Crystal  Symmetry  System  Method  Remark  Result
Ti2Ru6C  Fm-3m  -  MS-B86bl  -  density of states within about 0.4 eV of the Fermi level 0.950 states/eV per atom
Mg2La3Ga9  C2/m  neutral Mg-on-Ga antisite (3-fold site), 28-atom cell, from the pure elements  AM05  doubtful: it includes the strain energy of another functional's geometry  formation energy 0.65 eV
ordered In0.75Al0.25P0.875Sb0.125  R3m  substitutional lead on the indium site (site 2 of 6), substituted fraction x = 1/18  HSE06  -  theoretical gap between filled and empty levels 0.000 eV
ordered VMoS2Te0.5Se1.5  Pm  -  HSE06+D3(BJ)  -  largest spin moment on one atom 1.231 μB
SiGe  R3  neutral Si vacancy (next to 2 Ge and 2 Si), 32-atom cell, Si-rich  r2SCAN  -  formation energy 1.69 eV
FeF3  I41/amd  Mn substituting for Fe, 1 in 8  r2SCAN+rVV10  -  net spin moment of the cell 1 μB; largest spin moment on one atom 4.150 μB
YbCsS2  R-3m  -  HSE06  doubtful: two programs disagree under PBEsol; 4f levels left out  theoretical band gap 3.05 eV
O3-NaTiS2  R-3m  (11-20) surface, 6.9 Å film  BEEF-vdW  -  density of states within about 0.2 eV of the Fermi level 0.619 states/eV per atom
Zr2Al4C5  C2/m  substitutional cobalt on the aluminum site (site 2 of 2), substituted fraction x = 1/12  PBEsol  doubtful: it relaxed to a cell whose proportions differ from the given one's by over 8%  substitution energy 1.94 eV
SrTi4O8  R-3m  Mn substituting for Ti (site 1 of 2), 1 in 8  r2SCAN  doubtful: the cells may be in different spin or electronic states, so their differences needn't come from the stated change  substitution energy 2.03 eV
Zr2HfAl4C6  R-3m  neutral native zirconium interstitial, 52-atom supercell  HSEsol  -  density of states within about 0.4 eV of the Fermi level 0.055 states/eV per atom
MgHg2ZnS4  P3m1  Cd substituting for Hg (site 2 of 2), 5.56% Cd  DD-r2SCANH  doubtful: differences from other cells or methods may come from unequal k-meshes, smearings or other settings  theoretical widest gap near the Fermi level 1.789 eV; theoretical gap between filled and empty levels 1.789 eV
HfGeO4  I41/a  Ir substituting for Hf, 1 in 10  HSE06  doubtful: two programs disagree under PBEsol  substitution energy 11.54 eV
4Hb-TaS2  -  substitutional calcium on the tantalum site (site 1 of 2), substituted fraction x = 1/12  vdW-DF-C09  doubtful: it includes the strain energy of another functional's geometry  substitution energy 0.40 eV
Al4Pd2RhLa  R-3m  neutral palladium on the rhodium site, 32 atoms per supercell, pure elements as reference  r2SCAN  -  formation energy 0.48 eV
cotunnite HfO2  -  substitutional strontium on the hafnium site, substituted fraction x = 1/16  LDA  -  net spin moment of the cell 0.003 μB; largest spin moment on one atom 0.000 μB